P_O in rhombohedral Sr3ScCrO6 (space group No. 167) (1 in 24) was studied in GGA-PBEsol (remark: not the ground state), where its substitution energy equals 6.41 eV. Within r2SCAN meta-GGA, Au_Ni in L12 Ni3In (1 in 24) is found to have a substitution energy of 0.07 eV. Within DFT-LDA, In_Pb (site 2 of 2) in orthorhombic Pb3SnS4 (space group No. 65) (1 in 12) is found to have a substitution energy of 0.33 eV. Li_Sn in tetragonal Sn2TiO4 (space group No. 135) (1 in 8) was studied in r2SCAN meta-GGA, where its substitution energy equals -0.94 eV.